formula, symmetry, system, theory, result
Ag3AuSn2, P-3m1, on the lattice of Pd3AuSn2, HSE06, density of states within about 0.2 eV of the Fermi level 0.284 states/eV per atom
Sn2Pd2Ba, C2/m, -, HSE06, volume 25 Å³ per atom
HgMg3S4, Cmmm, -, PBEsol+D3(BJ), elastic Debye temperature 393.4 K
CdAt3, C2, -, PET-MAD-S 1.6 (machine-learned potential), shear modulus (Hill average) 4.42 GPa; Young's modulus (Hill average) 11.19 GPa; Poisson's ratio (Hill average) 0.265; longitudinal speed of sound in a polycrystal 1.442 km/s; transverse speed of sound in a polycrystal 0.815 km/s; elastic Debye temperature 75.15 K